rhombohedral Rb₂ScV₃F₁₂ [R3̄m, #166] by DFT-r2SCAN -> mean spins with what they induce (V) 2.67 μB
monoclinic Sr₃Cr₂HfO₉ [C2, #5] by r2SCAN+U -> mean spins with what they induce (Cr) 2 μB
CaMoF6 [C2/m] by r2SCAN+U -> mean spins with what they induce (Mo) 2 μB
rhombohedral Ba₂Pt₃RuO₁₂ [R3̄m, #166] by DFT-r2SCAN -> mean spins with what they induce (Ru) 1.73 μB
Ba2MnTiO6 [Fm-3m] by r2SCAN+U -> mean spins with what they induce (Mn) 3 μB
trigonal Gd₂O₂(CN₂) [P3̄m1, #164] by DFT-r2SCAN -> mean spins with what they induce (Gd) 7 μB
tetragonal NiTiMoO₆ [P4₂nm, #102] by r2SCAN+U -> mean spins with what they induce (Ni) 2 μB
Sc2IrO6 [P42/mnm] by DFT-r2SCAN -> mean spins with what they induce (Ir) 2.74 μB
rhombohedral Ba₃CaRuO₆ [R3̄c, #167] by DFT-r2SCAN -> mean spins with what they induce (Ru) 2 μB
CrRuF6 [R-3] by r2SCAN+U -> mean spins with what they induce (Cr) 3 μB, mean spins with what they induce (Ru) 1 μB
MnSiF6 [R-3] by r2SCAN+U -> mean spins with what they induce (Mn) 5 μB
double perovskite Sr₂FeIrO₆ [C2/m, #12] by DFT-r2SCAN -> mean spins with what they induce (Fe) 6.97 μB
tetragonal Zr₂MnIr [P4/mmm, #123] by DFT-r2SCAN (remark: With all its spins parallel, the crystal lies 4.1 meV per spin above this order in r2SCAN, which is far less than in the model. So its spins don't follow the model, and none of these values can be relied on) -> mean spins with what they induce (Mn) 2.06 μB
orthorhombic RbGdHgSe₃ [Cmcm, #63] by r2SCAN+rVV10 -> mean spins with what they induce (Gd) 7 μB
orthorhombic EuCl₂ [Pnma, #62] by r2SCAN+U -> mean spins with what they induce (Eu) 6.98 μB
Rb2TcClF5 [I4mm] by DFT-r2SCAN -> mean spins with what they induce (Tc) 3 μB
monoclinic Na₂Fe(CO₃)(PO₄) [P2₁/m, #11] by r2SCAN+U -> mean spins with what they induce (Fe) 5 μB
TaCoIrZn [F-43m] by DFT-r2SCAN -> mean spins with what they induce (Co) 1.25 μB
tetragonal Sc₂CoNiC [P4/mmm, #123] by DFT-r2SCAN -> mean spins with what they induce (Co) 1.25 μB
tetragonal Cu₂FeInS₄ [I4̄2m, #121] by DFT-r2SCAN -> mean spins with what they induce (Fe) 4.78 μB
Ni(IO3)2·2H2O [Pbca] by r2SCAN+rVV10 -> mean spins with what they induce (Ni) 2 μB
Zr2FeIr2CuAl2 [P-4m2] by DFT-r2SCAN -> mean spins with what they induce (Fe) 1.85 μB
orthorhombic BaFeF₄ [Cmc2₁, #36] by r2SCAN+U -> mean spins with what they induce (Fe) 4 μB
tetragonal CaYCo₄Ge₄ [P4/mmm, #123] by DFT-r2SCAN (remark: With all its spins parallel, the crystal lies 10 meV per spin above this order in r2SCAN, which is far less than in the model. So its spins don't follow the model, and none of these values can be relied on) -> mean spins with what they induce (Co) 0.70 μB